Simulation summary

Crystal & Space group & Theory & Remark & Excess enthalpy over a mechanical mixture of C2/m Hf2SnS6 and C2/m Hf2TiS6 [meV atom⁻¹] \\
\hline
Hf4TiSnS12 & P-1, #2 & r2SCAN+rVV10 & doubtful: it includes the strain energy of another functional's geometry & 12.43 \\